Simulation summary

Calculations on AgF (F-43m, cubic) with DFT-r2SCAN yield a theoretical density of 5.51 g/cc, a ΔE vs. competing phases of 156 meV/atom and a crystal binding energy relative to isolated atoms of 2.88 eV atom⁻¹. Experiment gives AgF (Fm-3m) a density of 7.076 g/cm³ (293 K) and a cohesive energy of 136 kcal/mol, or 2.95 eV per atom (six-coordinate structure).
With DFT-r2SCAN, we obtain for Cu3Mn4ThO12 (Im-3) a theoretical density of 7.02 g/cc, a ΔE vs. competing phases of 3 meV/atom, a crystal binding energy relative to isolated atoms of 5.23 eV atom⁻¹ and a N(EF) of 0.21 per eV per atom.